Within r²SCAN ΔSCF on r²SCAN+rVV10 geometries, a C atom (in C3H5O; bonded to 2 H and 2 C) of reacted EtCOOH (split into C3H5O (on Co and Si) and OH (on Si)) on bare CoSi2(111), ending in a Si-Co-Si trilayer (coverage 0.91 per nm²) (remark: not checked against measurements; other products may be lower) is found to have a core-level C 1s binding-energy shift (relative to C bonded to 2 H and 2 C in gaseous EtCOOH, after adding the adsorbate-free surface's work function) of -1.79 eV, an initial-state part of the C 1s shift (relative to C bonded to 2 H and 2 C in gaseous EtCOOH, after adding the adsorbate-free surface's work function) of 0.55 eV and a final-state (screening) part of the C 1s shift (relative to C bonded to 2 H and 2 C in gaseous EtCOOH, after adding the adsorbate-free surface's work function) of -2.34 eV.
Within HSE06 ΔSCF on r²SCAN+rVV10 geometries, a C atom (in C5H9N2, which has no bond to the surface; bonded to H, C and N; one of 2 alike) of reacted 1,3-dimethylimidazol-2-ylidene (turned into C5H9N2 (with H from the slab, with no bond to the surface)) on α-cristobalite SiO2(101) with 4.9 Q³ silanols/nm² (coverage 0.61 per nm²) (remark: not checked against measurements; other products may be lower) is found to have a core-level C 1s binding-energy shift (relative to C bonded to H, C and N in gaseous IMe) of 1.31 eV.
The C_N-P_Si associate in beta-trisilicon tetranitride (P63/m, #176) (charge 0, on the N site with 3 Si at 1.73 to 1.74 Å, atom: C with 1 P at 1.66 Å and 2 Si at 1.77 to 1.78 Å, part of the defect) was studied in PBEsol ΔSCF on r²SCAN geometries (remark: such values missed their lab check), where its core-level C 1s binding-energy shift (relative to C on Si's site at charge 0) equals -7.07 eV.
A C atom (in C4H10Ga; bonded to 3 H and C; one of 2 alike) of the adsorbed product of the step O-H* + GaEt3 → O-GaEt2* + C2H6 on hydroxylated α-Al2O3(0001), with 15.3 bridging OH per nm² (coverage 0.73 per nm²) was studied in r²SCAN ΔSCF on r²SCAN+rVV10 geometries (remark: not checked against measurements; the product may have lower forms), where its core-level C 1s binding-energy shift (relative to C bonded to 3 H and C in gaseous GaEt3) equals -1.58 eV, its initial-state part of the C 1s shift (relative to C bonded to 3 H and C in gaseous GaEt3) equals -0.73 eV and its final-state (screening) part of the C 1s shift (relative to C bonded to 3 H and C in gaseous GaEt3) equals -0.85 eV.
Within PBEsol ΔSCF on r²SCAN+rVV10 geometries, a C atom (bonded to O and Ru, and to 2 Mo of the surface) of intact adsorbed RuCpEt(CO)2 on Mo(110), with half a layer of O in threefold hollows (2×1) (coverage 0.89 per nm²) (remark: not checked against measurements) is found to have a core-level C 1s binding-energy shift (relative to C bonded to O and Ru in gaseous RuCpEt(CO)2, after adding the adsorbate-free surface's work function) of -1.93 eV.
Within r²SCAN ΔSCF on r²SCAN+rVV10 geometries, a C atom (bonded to 3 H and C) of intact adsorbed BuSH on Ir(111) with one fcc-bound O atom per four top-layer Ir atoms (2×2 periodicity) (coverage 0.98 per nm²) (remark: not checked against measurements) is found to have a core-level C 1s binding-energy shift (relative to C bonded to 3 H and C in gaseous BuSH, after adding the adsorbate-free surface's work function) of -0.83 eV, an initial-state part of the C 1s shift (relative to C bonded to 3 H and C in gaseous BuSH, after adding the adsorbate-free surface's work function) of 0.78 eV and a final-state (screening) part of the C 1s shift (relative to C bonded to 3 H and C in gaseous BuSH, after adding the adsorbate-free surface's work function) of -1.61 eV.
Within r²SCAN ΔSCF on r²SCAN+rVV10 geometries, a C atom (bonded to 3 H and N; C-N 1.40 Å; one of 3 alike) of intact adsorbed Al(NMe2)3 on O(2×2)/Ru(0001) surface with hcp-site O at 1/4 ML coverage (coverage 0.99 per nm²) (remark: not checked against measurements) is found to have a core-level C 1s binding-energy shift (relative to C bonded to 3 H and N in gaseous Al(NMe2)3, after adding the adsorbate-free surface's work function) of -0.83 eV, an initial-state part of the C 1s shift (relative to C bonded to 3 H and N in gaseous Al(NMe2)3, after adding the adsorbate-free surface's work function) of 1.93 eV and a final-state (screening) part of the C 1s shift (relative to C bonded to 3 H and N in gaseous Al(NMe2)3, after adding the adsorbate-free surface's work function) of -2.76 eV.
Within r²SCAN ΔSCF on r²SCAN+rVV10 geometries, a C atom (in C4H10Al; bonded to 2 H, C and Al; one of 2 alike) of the adsorbed product of the step Si-H* + AlEt3 → Si-AlEt2* + C2H6 on dimerized Si(100) (2×1) with a monolayer of H, one on each dimer atom (coverage 0.85 per nm²) (remark: not checked against measurements; the product may have lower forms) is found to have a core-level C 1s binding-energy shift (relative to C bonded to 2 H, C and Al in gaseous AlEt3) of -1.05 eV, an initial-state part of the C 1s shift (relative to C bonded to 2 H, C and Al in gaseous AlEt3) of 0.52 eV and a final-state (screening) part of the C 1s shift (relative to C bonded to 2 H, C and Al in gaseous AlEt3) of -1.57 eV.
Within PBEsol ΔSCF on r²SCAN+rVV10 geometries, a C atom (in C9H24HfN3; bonded to 3 H and N; C-N 1.48 Å; one of 2 alike) of the adsorbed product of the step Hf(NEtMe)4 → Hf(NEtMe)3* + NEtMe* on clean monoclinic HfO2(-111) surface (coverage 0.76 per nm²) (remark: not checked against measurements; the product may have lower forms) is found to have a core-level C 1s binding-energy shift (relative to C bonded to 3 H and N in gaseous Hf(NEtMe)4) of -0.02 eV.
A C atom (bonded to 4 Si at 1.86 to 1.88 Å; 3.1 Å from the defect's centre; 5.3 Å into the 4H-SiC from the interface) at a C vacancy (charge 0; 3.8 Å into the 4H-SiC from the interface) in a stack of SiO2/4H-SiC(11-20) stack was studied in HSE06 ΔSCF (remark: atoms' shifts narrowly missed their lab check; one small model of the interface), where its core-level C 1s binding-energy shift (relative to the mean line inside the 4H-SiC without the defect) equals -0.13 eV.
A C atom (in C8H23HfN4; bonded to 2 H and N, and to 3 W of the surface) of reacted Hf(NMe2)4 (split into C8H23HfN4 (on W) and H (on W)) on clean W(110) (coverage 0.88 per nm²) was studied in RPBE ΔSCF on r²SCAN+rVV10 geometries (remark: not checked against measurements; other products may be lower), where its core-level C 1s binding-energy shift (relative to C bonded to 3 H and N in gaseous Hf(NMe2)4, after adding the adsorbate-free surface's work function) equals -0.63 eV.
Within PBEsol ΔSCF on r²SCAN+rVV10 geometries, a C atom (in C4H9S; bonded to 2 H, C and S) of reacted BuSH (split into C4H9S (on Zr) and H (on O)) on hydroxylated (-111) surface of monoclinic ZrO2 with 4.5 bridging OH groups per nm² (coverage 0.75 per nm²) (remark: not checked against measurements; other products may be lower) is found to have a core-level C 1s binding-energy shift (relative to C bonded to 2 H, C and S in gaseous BuSH) of -1.94 eV.